Simulation summary

With HISS, we obtain for Hf2NiP (space group P21/m) a calculated E_gap of 0.00 eV.
With r²SCAN, we obtain for trigonal BiF3 a calculated E_gap of 5.94 eV.
With HSEsol, we obtain for Zn4MgSe5(100) surface (space group I-4) (d_slab = 9.0 Å) a calculated E_gap of 2.16 eV.
With HSE, we obtain for Ta8Ti(100) surface (space group I4/mmm) (d_slab = 14.7 Å) a calculated E_gap of 0.00 eV.
Calculations on At (space group Cmce) with HSE12s yield a calculated E_gap of 1.32 eV.
With HSE, we obtain for Au2Sb(11-20) surface (space group P63/mmc) (d_slab = 8.3 Å) a calculated E_gap of 0.00 eV.
With r2SCAN+SOC, we obtain for CuNaK2F6 (space group Fm-3m) (remark: not the ground state) a calculated E_gap of 1.89 eV.
With HSE, we obtain for RuScC2 (space group P4/nmm) a calculated E_gap of 0.00 eV.
With HISS, we obtain for MoTaO4(100) surface (space group Cmmm) (d_slab = 13.9 Å) a calculated E_gap of 0.00 eV.
Calculations on PtPd3As (space group C2/m) with HSE yield a calculated E_gap of 0.00 eV.
With GGA-PBEsol, we obtain for the (010) surface of cotunnite HfO2 (space group Pnma) (4.9 Å film) a calculated E_gap of 4.52 eV. Measurements on bulk HfO2 (phase not stated) find a band gap of 5.8 eV.
Calculations on AlPt2CaSi(100) surface (space group P4/nmm) (d_slab = 12.4 Å) with HSE yield a calculated E_gap of 0.00 eV.